Compound  Space group  Method  Result
Ba₄GdMn₃O₁₂  R3̄m  hybrid DFT (HSE06)  max. abs. magnetic moment per Gd atom (within atomic spheres) 6.88 μB; max. abs. magnetic moment per Mn atom (within atomic spheres) 2.70 μB; max. abs. magnetic moment per O atom (within atomic spheres) 0.13 μB
Cs₃Cu₂MnCl₉  P3̄m1  hybrid DFT (HSE06)  max. abs. magnetic moment per Mn atom (within atomic spheres) 4.51 μB; max. abs. magnetic moment per Cu atom (within atomic spheres) 0.66 μB
Fr₂N₂Br  C2/m  hybrid DFT (HSE06)  max. abs. magnetic moment per N atom (within atomic spheres) 0.14 μB
MnCrBr₆  C2/m  hybrid DFT (HSE06)  max. abs. magnetic moment per Mn atom (within atomic spheres) 4.17 μB; max. abs. magnetic moment per Cr atom (within atomic spheres) 3.02 μB
RhGeO₄  Cmmm  hybrid DFT (HSE06)  max. abs. magnetic moment per Rh atom (within atomic spheres) 0.56 μB; max. abs. magnetic moment per O atom (within atomic spheres) 0.12 μB
SrCu3Rh4O12  Im-3  hybrid DFT (HSE06)  max. abs. magnetic moment per Rh atom (within atomic spheres) 0.50 μB
Fr2CoCl5  I4mm  hybrid DFT (HSE06)  max. abs. magnetic moment per Co atom (within atomic spheres) 2.01 μB
TlCeCr₂O₈  C2/m  hybrid DFT (HSE06)  max. abs. magnetic moment per Ce atom (within atomic spheres) 0.95 μB